First-principles data

At the r²SCAN + spin-orbit coupling level, electron transport in Ruddlesden–Popper K2La2Ti3O10 shows a Seebeck coefficient at 600 K and a carrier concentration of 1e+18 cm⁻³ of -531 uV/K, a Seebeck coefficient at 600 K and a carrier concentration of 1e+19 cm⁻³ of -333 uV/K, a Seebeck coefficient at 600 K and a carrier concentration of 1e+20 cm⁻³ of -138 uV/K and a Seebeck coefficient at 600 K and a carrier concentration of 1e+21 cm⁻³ of -55 uV/K.

According to r²SCAN + spin-orbit coupling, p-type transport in CsHS2O7 in P-1 (remark: The holes are so heavy that they may hop rather than move in bands, which the calculation assumes) has a Seebeck coefficient at 600 K and a carrier concentration of 1e+18 cm⁻³ of 785 uV/K, a Seebeck coefficient at 600 K and a carrier concentration of 1e+19 cm⁻³ of 586 uV/K, a Seebeck coefficient at 600 K and a carrier concentration of 1e+20 cm⁻³ of 388 uV/K and a Seebeck coefficient at 600 K and a carrier concentration of 1e+21 cm⁻³ of 185 uV/K.